Simulation summary

Q: What does BLYP give for hexagonal lithium iodide (LiI) (space group P6₃mc, hexagonal) (strained +3% in shear between [112̄0] and [0001])?
A: The energy relative to the unstrained cell is 0.518 meV/atom and the shear stress is 0.161 GPa.

Q: What does DFT-PBEsol give for CaF2-type AuGa₂ (using the PtGa₂ cell parameters)?
A: The elastic constant C44 is 25.15 GPa, the Drude plasma energy (mean over directions) is 7.883 eV, the resistivity times mean free path, ρλ (mean over directions) is 10.58 10⁻¹⁶ Ω m², the Poisson's ratio (Hill average) is 0.436, the longitudinal speed of sound in a polycrystal is 3.823 km/s and the transverse speed of sound in a polycrystal is 1.285 km/s.

Task: estimate the TPSS result for trigonal Ti₃Ru₂Os (space group P3̄m1, trigonal).
Answer: formation energy -0.76 eV/atom

Q: What does PET-OMat-S (machine-learned potential) give for tetragonal aluminium thiophosphate (AlPS₄) (space group I4̄, tetragonal)?
A: The elastic constant C44 is 20.71 GPa, the Poisson's ratio (Hill average) is 0.234, the longitudinal speed of sound in a polycrystal is 4.205 km/s, the transverse speed of sound in a polycrystal is 2.478 km/s and the elastic Debye temperature is 284.7 K.

Q: What does PET-OMAD-S (machine-learned potential) give for orthorhombic HfTaB₄ (space group Pmmm, orthorhombic)?
A: The shear modulus (Hill average) is 202.8 GPa, the Young's modulus (Hill average) is 478.7 GPa, the highest zone-centre vibration of the computed cell is 798.9 cm⁻¹, the energy of mixing from HfB2 and TaB2 in the P6/mmm structure is -17.24 meV/atom, the Poisson's ratio (Hill average) is 0.180 and the longitudinal speed of sound in a polycrystal is 6.597 km/s.

Q: What does PET-OMat-S (machine-learned potential) give for hexagonal AuAg₂Sn (space group P6̄m2, hexagonal)?
A: The formation energy is 0.04 eV/atom.

In experiments on CdS (phase not stated), the thermal conductivity is 20 W/(m K) (along c, 300 K, impurities at least 1e16 cm-3). In experiments on unstrained CdS (greenockite, P63mc), the thermal conductivity is 14 W/(m K) (in the basal plane). In experiments on unstrained CdS (hawleyite, F-43m), the refractive index is 2.5 (at 589 nm). In experiments on unstrained CdS (phase not stated), the thermal conductivity is 0.16 W/(cm K), or 16 W/(m K) (300 K, lattice part). In experiments on unstrained CdS (zincblende, F-43m), the electronic permittivity is 5.27.
Q: What does DFT-PBEsol give for zinc-blende CdS (space group F-43m) (+4.5% biaxial strain in the (001) plane) (remark: doubtful)?
A: The mean electronic relative permittivity is 6.617, the mean lattice thermal conductivity at 300 K is 14.64 W/(m K), the lattice thermal conductivity across the c axis at 300 K is 15.64 W/(m K), the lattice thermal conductivity along the c axis at 300 K is 12.62 W/(m K), the mean lattice thermal conductivity at 300 K with a single isotope of each element is 15.37 W/(m K) and the long-wavelength refractive index (mean over directions) is 2.572.

Task: estimate the DFT (r2SCAN) result for tetragonal AlBN₂ (space group P4̄m2, tetragonal) (remark: doubtful).
Answer: hole mass (harmonic mean over directions) 0.896 m_e